First-principles data

Au$_{2}$AgIn (I4/mmm) by PBEsol (remark: without LO-TO splitting) → highest Γ-point phonon frequency 146 cm⁻¹